Calculated properties

We ran HSE06 on ZnZrCl6 in P-31c and found that its theoretical band gap of the monolayer is 4.66 eV. When Tl4Nb2O7 in P-3m1 is calculated with HSE06, the theoretical band gap of the monolayer is 3.54 eV. We ran HSE06 on TiSnO3 in P21/m and found that its theoretical band gap of the monolayer is 3.75 eV. When PbGeS3 in P21/c is calculated with HSE06, the theoretical band gap of the monolayer is 3.14 eV. We ran HSE06 on LaSbS3 in P21/c and found that its theoretical band gap of the monolayer is 3.12 eV. We ran r2SCAN+rVV10 on CoTaTe2 in P3m1 and found that its theoretical band gap of the monolayer is 0.44 eV. We ran r2SCAN+rVV10 on BiSn3Se6 in P21/m and found that its theoretical band gap of the monolayer is 0.00 eV. When PdPoCl2 in P21/m is calculated with HSE06, the theoretical band gap of the monolayer is 2.00 eV. When Ge2Se3 in R-3m is calculated with r2SCAN+rVV10, the theoretical band gap of the monolayer is 0.00 eV. We ran r2SCAN+rVV10 on gallium(III) sulfide in R-3m and found that its theoretical band gap of the monolayer is 0.86 eV and its theoretical minimum direct band gap of the monolayer is 1.20 eV. We ran r2SCAN+rVV10 on K(H2SeO3)(HSeO3) in P21/c and found that its theoretical band gap of the monolayer is 5.05 eV and its theoretical minimum direct band gap of the monolayer is 5.15 eV. We ran HSE06 on Sr(OH)Cl·4H2O in P-1 and found that its theoretical band gap of the monolayer is 6.25 eV. When SnSeS in P63mc is calculated with HSE06, the theoretical band gap of the monolayer is 1.73 eV. When NiPtTe2 in R3m is calculated with r2SCAN+rVV10, the theoretical band gap of the monolayer is 0.00 eV. When scandium(III) sulfide in P-3m1 is calculated with HSE06, the theoretical band gap of the monolayer is 2.99 eV. We ran HSE06 on Pb2CdO2I2 in C2/m and found that its theoretical band gap of the monolayer is 3.45 eV. When Ta2VF12 in P-1 is calculated with HSE06, the theoretical band gap of the monolayer is 3.18 eV. We ran r2SCAN+rVV10 on Ba2Rh2SnSi in P4mm and found that its theoretical band gap of the monolayer is 0.00 eV. We ran HSE06 on V(SH)S in P21/m and found that its theoretical band gap of the monolayer is 1.75 eV. We ran HSE06 on C2H5Li2NO6S in Pna21 and found that its theoretical band gap of the monolayer is 6.13 eV. We ran HSE06 on MoO(OH) in P21/m and found that its theoretical band gap of the monolayer is 2.97 eV. When Ge3As2P in C2/m is calculated with HSE06, the theoretical band gap of the monolayer is 2.31 eV. We ran HSE06 on CoInCl6 in C2 and found that its theoretical band gap of the monolayer is 3.78 eV. We ran HSE06 on Hf2TiS6 in C2/m and found that its theoretical band gap of the monolayer is 1.46 eV. We ran r2SCAN+rVV10 on Cu2CrTe4 in P-42m and found that its theoretical band gap of the monolayer is 0.00 eV. When Sn2SeS3 in Cm is calculated with HSE06, the theoretical band gap of the monolayer is 1.89 eV. When KGeF3 in P21/m is calculated with HSE06, the theoretical band gap of the monolayer is 5.70 eV. When C2H8NNaO6P2 in P-1 is calculated with r2SCAN+rVV10, the theoretical band gap of the monolayer is 5.63 eV. We ran HSE06 on C20H20N4O18Tb2 in P-1 (remark: 4f levels left out) and found that its theoretical band gap of the monolayer is 4.71 eV. When Zr2TiSe6 in C2/m is calculated with r2SCAN+rVV10, the theoretical band gap of the monolayer is 0.37 eV and the theoretical minimum direct band gap of the monolayer is 0.42 eV. We ran r2SCAN+rVV10 on CoVSe3 in Ama2 and found that its theoretical band gap of the monolayer is 0.25 eV and its theoretical minimum direct band gap of the monolayer is 0.33 eV. When C10H6CaN4O4 in I41/amd is calculated with HSE06, the theoretical band gap of the monolayer is 4.47 eV.